ordered InAs<sub>0.5</sub>Sb<sub>0.5</sub> (P1)
functional: hybrid DFT (HSE06)
calculated electronic gap between occupied and empty levels: 0.189 eV

Ni4In6BiSb (Amm2)
functional: DFT (LDA)
remark: doubtful: it includes the strain energy of another functional's geometry
ΔE<sub>f</sub>: -0.13 eV/atom

Rb4KF5 (I4/m), (100) surface, 8.8 Å film
functional: HISS
calculated smallest direct gap: 7.224 eV

In<sub>3</sub>NPAs (Cm), neutral missing In atom (next to 2 N), 36-atom cell
functional: DFT (LDA)
remark: doubtful
total magnetic moment per cell: 0.000 Bohr magnetons
largest local spin magnetic moment μ<sub>spin</sub>: 0.000 Bohr magnetons

Al<sub>3</sub>Ag<sub>5</sub>(100) (C2/m), 9.2 Å film
functional: TM
calculated energy band gap: 0.00 eV

Ge4Si3 (I-4m2), neutral Ge vacancy (site 5 of 5), 70-atom cell, Si-rich
functional: DFT-PBEsol
E<sub>form</sub>: 2.43 eV

Ga<sub>4</sub>HgP<sub>4</sub>Se (R3m)
functional: DFT-PBEsol
remark: without LO-TO splitting
highest phonon wavenumber at q = 0 (without LO–TO splitting): 369 cm-1

Al<sub>2</sub>NiPtTi<sub>2</sub>(11-20) (P-6m2), 6.5 Å film
functional: hybrid DFT (HSE06)
WF: 4.80 eV

Zn<sub>2</sub>Ca (P6<sub>3</sub>/mmc), Al replacing Zn (6-fold site), 1 in 24
functional: DFT (r2SCAN)
density of electronic states g(E) within roughly 0.4 eV on either side of the Fermi level: 0.411 states/eV per atom

AuSr<sub>2</sub>Sb (P4/mmm), neutral missing Sr atom, 32-atom cell
functional: r2SCAN+SOC
density of electronic states g(E) within roughly 0.4 eV on either side of the Fermi level: 0.328 states/eV per atom

Al<sub>8</sub>AgNi<sub>6</sub>Pt (Cmmm), neutral missing Ni atom (site 1 of 3), 32-atom cell, from the pure elements
functional: PET-OMat-S (machine-learned potential)
E<sub>form</sub>: 1.13 eV

Ir<sub>2</sub>CaB<sub>2</sub> (Fddd)
functional: rMS-RPBEl
density of electronic states g(E) within roughly 0.2 eV on either side of the Fermi level: 0.160 states/eV per atom